crystal  symmetry  system  method  remark  formation energy [eV]
Sc2Pd3Sn2  R3m, #160  neutral Pd monovacancy (14-fold site), 28-atom supercell, referenced to the pure elements  SOGGA  doubtful: it includes the strain energy of another functional's geometry  1.21
Sr3Al2Hf3O12  R3, #146  neutral Al monovacancy (site 2 of 2), 40-atom supercell, referenced to the pure elements  DFT (PBEsol)  -  11.30
W3MoS5Te3  P3m1, #156  neutral Te monovacancy (site 1 of 3), 36-atom supercell, referenced to the pure elements  DFT-LDA  doubtful: it includes the strain energy of another functional's geometry  2.21
Mg4RhCu3  P4/mmm, #123  neutral antisite Mg on the Cu sublattice (site 3 of 3), 32-atom supercell, referenced to the pure elements  hybrid DFT (HSE06)  doubtful: it includes the strain energy of another functional's geometry  0.80
Y3VO7  C2221, #20  neutral Y monovacancy (6-fold site), 44-atom supercell, referenced to the pure elements  DFT (r2SCAN)  -  14.07
Zr5Ti3N8  P2/m, #10  neutral Ti monovacancy (site 1 of 3), 32-atom supercell, referenced to the pure elements  r²SCAN+SOC  doubtful: it includes the strain energy of another functional's geometry  2.74
TiCoNi2Al4  P4/mmm, #123  neutral Al monovacancy, 32-atom supercell, referenced to the pure elements  hybrid DFT (HSE06)  doubtful: it includes the strain energy of another functional's geometry  2.15
Sn2Ge3SiN8  Imm2  neutral Si-on-Ge antisite (4-fold site), 28-atom cell, from the pure elements  DFT (PBEsol)  -  -1.67
Pt4NiAu  P4/mmm  neutral Ni vacancy, 24-atom cell, from the pure elements  DFT (PBEsol)  doubtful  1.32
Ca4ZnSn2  R-3m, #166  neutral H interstitial, 28-atom supercell, referenced to the pure elements  vdW-DF3-opt2  doubtful: it includes the strain energy of another functional's geometry  0.27
Mg9LaY2  C2/m, #12  neutral antisite Mg on the Y sublattice, 36-atom supercell, referenced to the pure elements  PET-OMat-S (machine-learned potential)  -  0.29
Sc2Zn3Al  P63/mmc, #194  neutral antisite Al on the Sc sublattice, 36-atom supercell, referenced to the pure elements  DFT-LDA  doubtful: it includes the strain energy of another functional's geometry  1.14
Ti2Pt9Zn  P4/mmm  neutral Pt vacancy (site 1 of 4), 24-atom cell, from the pure elements  DFT (r2SCAN)  -  1.73
Ag3PSe4  P-43n, #218  neutral P monovacancy, 32-atom supercell, referenced to the pure elements  vdW-DF2  doubtful: it includes the strain energy of another functional's geometry  1.00
WMo2Ge3Si3  Cm, #8  neutral Ge monovacancy (next to 3 Mo, 5 Si and 2 W), 27-atom supercell, referenced to the pure elements  MACE-MPA-0 (machine-learned potential)  -  1.57
Sn4S3Se3Te2  Pm, #6  neutral Sn monovacancy (next to 2 S and 4 Se), 24-atom supercell, referenced to the pure elements  DFT (r2SCAN)  doubtful: it includes the strain energy of another functional's geometry  3.35
ZnBi2O6  P-31m, #162  neutral antisite Zn on the Bi sublattice, 27-atom supercell, referenced to the pure elements  r²SCAN+D3(BJ)  -  3.59
ScMnFe4  F-43m, #216  neutral Mn monovacancy, 24-atom supercell, referenced to the pure elements  hybrid DFT (HSE06)  doubtful: it includes the strain energy of another functional's geometry  2.00
YAgW2O8  C2/m, #12  neutral antisite Ag on the W sublattice (4-fold site), 24-atom supercell, referenced to the pure elements  DFT (PBEsol)  -  11.74
In8PAs6Sb  Fmm2  neutral P-on-In antisite (next to 4 As), 32-atom cell, from the pure elements  DFT (PBEsol)  -  2.02
Hf6NbC7  R-3m  neutral C vacancy (site 1 of 4), 42-atom cell, from the pure elements  DFT (r2SCAN)  -  0.80
BaPd2PSb  I4/mmm, #139  neutral Pd monovacancy (next to 4 Sb), 30-atom supercell, referenced to the pure elements  DFT (PBEsol)  -  1.16
Y4Sb3S  Cmmm, #65  neutral interstitial Y, 32-atom supercell, referenced to the pure elements  DFT (PBEsol)  -  3.03
Ge2Si  C2221, #20  neutral interstitial Ge, 24-site supercell, μ_Ge at the Ge-rich limit  DFT (r2SCAN)  -  2.77
CaPt2  P63/mmc, #194  neutral Pt monovacancy (site 1 of 2), 36-site supercell, μ_Pt at the Pt-rich limit  PET-OMat-S (machine-learned potential)  -  1.38
Nb14WFe  P4/mmm  neutral Nb vacancy (site 1 of 5), 32-atom cell, from the pure elements  PET-OMat-S (machine-learned potential)  -  2.69
Nb6WC2N5  P1, #1  neutral N monovacancy (site 3 of 5), 28-atom supercell, referenced to the pure elements  r²SCAN+D3(BJ)  doubtful: it includes the strain energy of another functional's geometry  4.35
MgFeCo3O8  R-3m, #166  neutral O monovacancy (4-fold site), 26-atom supercell, referenced to the pure elements  DFT (r2SCAN)  doubtful  3.08
Au2Ga2Sb  P63/mmc, #194  neutral antisite Au on the Sb sublattice, 30-atom supercell, referenced to the pure elements  PET-MAD-S 1.6 (machine-learned potential)  -  0.07
MgSc4In3  Pmma  neutral Sc vacancy (site 1 of 2), 32-atom cell, from the pure elements  DFT (r2SCAN)  -  1.58
Pd7B3  P63mc, #186  neutral interstitial B, 40-site supercell, μ_Pd at the Pd-rich limit  rMS-RPBEl  doubtful: it includes the strain energy of another functional's geometry  2.03
ScRuPtSn  I-4m2, #119  neutral antisite Pt on the Sn sublattice, 32-atom supercell, referenced to the pure elements  hybrid DFT (HSE06)  doubtful: it includes the strain energy of another functional's geometry  1.02